DFT results

HSE06 hybrid DFT run on barium scandium oxide Ba₃Sc₄O₉ (space group R-3m, rhombohedral) finished: calculated band gap = 4.96 eV
r2SCAN meta-GGA run on Ti-Nb-Al compound Ti₃Nb₃Al₁₀ (space group Cmmm, orthorhombic), Hf_Nb (next to 12 Al), 1 in 6 finished: lattice constant a = 7.850 Å, lattice constant b = 16.69 Å, lattice constant c = 3.928 Å, mean distance from the doped site to its 12 nearest neighbours = 2.870 Å, change in volume per atom = 0.858 %
DFT (PBEsol) run on Li-Zr-Cu compound LiZrCu₄ (space group F-43m, cubic) finished: formation energy = -0.10 eV per atom
r2SCAN+D3(BJ) run on strontium magnesium indium germanide Sr₂Mg₄InGe₃ (space group P-4m2, tetragonal), Ge_Mg⁰ (site 2 of 3), 30-atom cell finished: density of states within about 0.4 eV of the Fermi level = 0.213 states/eV per atom